Computed values

compound; space group; case; theory; remark; result; measured
Ag4CuIn3; P3m1; -; r2SCAN meta-GGA; -; volume per atom 19.0 Å3/atom; -
SrV3O7; Pmmn; substitutional Au impurity at the vanadium site (10-fold site), 16.7% Au doping; GGA-PBEsol; doubtful; calculated maximum bandgap in the neighbourhood of the Fermi energy 0.351 eV; -
SrMgZn2(11-20) surface; R-3m; 9.2 Å thin film; GGA-PBEsol; -; work function φ 3.43 eV; -
PbTi3O7; P21/m; Li substituting for Pb, 1 in 4; r2SCAN+rVV10; doubtful; net spin magnetisation per cell 1 μ_B; -
La5PSb4(001) surface; I4/mmm; 15.9 Å thin film; r2SCAN+D4; -; DOS within ~0.2 eV of E_F 0.088 states/eV per atom; -
VRu3Ge2; P4/mmm; (101) surface, 8.5 Å film; HSE06 hybrid DFT; -; net magnetic moment μ 0.09 μB/atom; -
YAgIn5; P4/mmm; substitutional Cd impurity at the Ag site, 1-in-4 replacement; vdW-DF; doubtful: it includes the strain energy of another functional's geometry; substitutional energy 0.23 eV; -
InGa3AlP5; Imm2; -; r2SCAN meta-GGA; -; "hole eff. mass (directional harmonic avg.) 0.264 m₀; polycrystalline shear modulus in the Voigt-Reuss-Hill approximation 50.18 GPa; modulus of elasticity (Hill average) 125.5 GPa; ν (Hill average) 0.250; empirical-model Hv 7.577 GPa"; -
In2CuAu3Sn3; P3m1; substitutional Mg impurity at the In site (4-fold site), 1-in-8 replacement; r2SCAN+SOC; doubtful: it includes the strain energy of another functional's geometry; substitutional energy -0.79 eV; -
AuGeAs2; I-42d; substitutional Ag impurity at the Au site, 1-in-8 replacement; MS-B86bl; doubtful: it includes the strain energy of another functional's geometry; substitutional energy 0.37 eV; -
Ta2Al; I4/mcm; (101) surface, 5.9 Å film; HSE06 hybrid DFT; -; calculated band gap E_g 0.00 eV; bulk Ta2Al (P42/mnm): band gap 0 eV (metallic, no gap)
BaPbF6; R-3m; -; TASK; -; calculated occupied-unoccupied gap 4.877 eV; -
WCr; P4/nmm; -; r2SCAN+rVV10; -; "DOS within ~0.2 eV of E_F 0.532 states/eV per atom; average electron speed at the Fermi level 4.132 10⁵ m/s"; -
ScZrTi2P2(100) surface; I4mm; 5.5 Å thin film; DFT-LDA; doubtful: it includes the strain energy of another functional's geometry; surface energy 2.27 J/m²; -
monoclinic ZrO2(001) surface; P2_1/c; 10.4 Å thin film; WC; -; electron affinity χ 3.47 eV; ZrO2 (phase not stated): electron affinity 2.5 eV
Hg2NBr; P63/mmc; Se substituting for Br (6-fold site), 1 in 8; DD-PBE0; -; "calculated maximum bandgap in the neighbourhood of the Fermi energy 1.574 eV; calculated occupied-unoccupied gap 1.574 eV; net spin magnetisation per cell 1 μ_B; maximum spin magnetic moment on a single atom 0.860 μ_B"; -
YScFe2CGe2(010) surface; Cm; 5.8 Å thin film; HSE03; -; "DOS within ~0.2 eV of E_F 0.473 states/eV per atom; spin polarisation in the vicinity of the Fermi level 13.57 %; maximum spin magnetic moment on a single atom 2.370 μ_B"; -
YScCSe; R3m; -; HISS; -; electron effective mass 0.35 m₀; -
ZrTi2Sn2S10; P3m1; P substituting for S (site 6 of 10), 1 in 30; r2SCAN+D3(BJ); -; "lattice parameter a 3.568 Å; unit cell dimension c 29.10 Å; mean distance between the dopant and its 3 nearest neighbours 2.589 Å; volume change per atom -0.268 %"; -
ScIrGa(10-10) surface; P-62m; 18.2 Å thin film; r2SCAN meta-GGA; -; surface energy 1.71 J/m²; -
Hf2TiSe6; P-31m; -; MS1; doubtful: it includes the strain energy of another functional's geometry; ΔE_f -1.29 eV atom⁻¹; -
NdSb2O4I; P4/mmm; -; GGA-PBEsol; -; "lattice parameter a 3.850 Å; unit cell dimension c 9.341 Å; density 6.940 g/cm³; mean NN distance 2.372 Å; mean separation ⟨d⟩ between antimony and its 4 closest neighbors 2.177 Å"; -
PbSnO3; R3c; -; GGA-PBEsol; -; "polycrystalline shear modulus in the Voigt-Reuss-Hill approximation 62.41 GPa; modulus of elasticity (Hill average) 161.5 GPa; C11 237.2 GPa; C12 119.3 GPa; C13 74.69 GPa; C33 186.7 GPa"; -
Cu2VS4; P-42m; two-dimensional crystal, 1 ML; optB86b-vdW; -; DOS within ~0.2 eV of E_F 0.952 states/eV per atom; -
Ge23Se; P1; middle pair; PET-OMAD-S (machine-learned potential); doubtful: the cells may differ in a second way, such as a distortion that only some of them made, so their differences needn't come from the stated change; pair binding energy (negative = bound) 0.170 eV; -
Fe16CoPt11Ni4; Cm; -; r2SCAN meta-GGA; -; "lattice parameter a 15.08 Å; unit cell dimension b 7.602 Å; unit cell dimension c 8.243 Å"; -
W; Pm-3n; -; TM; doubtful; DOS within ~0.4 eV of E_F 0.382 states/eV per atom; -
MgLa2(001) surface; Cmcm; 8.6 Å thin film; MACE-MPA-0 (machine-learned potential); doubtful: the cells may differ in a second way, such as a distortion that only some of them made, so their differences needn't come from the stated change; surface energy 0.64 J/m²; -
In2Ga2AlN5; Cm; substitutional Si impurity at the N site (next to 2 Ga and 2 In), 1-in-25 replacement; r2SCAN+D3(BJ); -; substitutional energy 4.92 eV; -
Al4P2AsSb; Amm2; substitutional Te impurity at the As site, 1-in-6 replacement; r2SCAN+rVV10; doubtful; substitutional energy 1.08 eV; -
Cs4IrO4; C2/m; -; r2SCAN meta-GGA; -; maximum spin magnetic moment on a single atom 1.671 μ_B; -
m-HfO2; -; -; TM; doubtful: it includes the strain energy of another functional's geometry; ΔE_f -3.66 eV atom⁻¹; formation enthalpy -1144.7 kJ/mol (monoclinic, 298 K)